Task: estimate the DFT-HSE06 result for CO8Rb3V in Cm, #8.
Answer: calculated widest gap in the density of states around EF 4.175 eV and calculated energy gap between occupied and unoccupied states 4.175 eV